H2 on F/Ir(211) at an F precoverage of 14.6 atoms/nm², supercell area of 1.09 nm² by RPBE//rev-vdW-DF2 (remark: the same calculation in rev-vdW-DF2 missed its lab check on clean surfaces; the layer has a lower arrangement that the search missed) → adsorption energy (negative if bound) 0.01 eV